Simulation summary

[LDA] RbMgBO3 (space group P213, cubic), neutral interstitial Li, simulation box of 24 atoms: net spin magnetization integrated over the cell = 0.926 μ_B, largest local magnetic moment (spin contribution) = 0.034 μ_B